Calculated properties

orthorhombic SrCuO2, [010]–[001] shear strain: +1.2% by PBEsol -> DOS within ~0.2 eV of EF 0.169 states/eV per atom, energy difference ΔE with respect to the unstrained lattice 0.466 meV atom⁻¹, τ_shear 0.887 GPa
KLiZnSe2 (I-4m2) by SOGGA -> E_f -1.01 eV atom⁻¹